DFT results

Cu3Al (space group I4/mmm) (constrained to the Co3Al lattice) was studied in r²SCAN (remark: without LO-TO splitting), where its top zone-centre optical mode equals 339 cm⁻¹.